Computed values

DFT (PBEsol) predicts that BaIn2Si2O8 (P-3) has a volume per atom of 16.8 Å^3/atom.